Computed values

We ran r²SCAN on La3Rh8Pt (R-3m) and found that its electronic density of states N(EF) with SO coupling is 0.86 per eV per atom and its cohesive energy per atom with spin-orbit coupling (SOC) is 5.52 eV atom⁻¹.
We ran r²SCAN on ordered Nb2In0.5Ga0.5C (P-6m2, no. 187) and found that its volume is 15.1 Å³/atom.